First-principles data

ScAl3N4 [Amm2], at 2 GPa
functional: LAK
computed minimum direct energy gap: 4.018 eV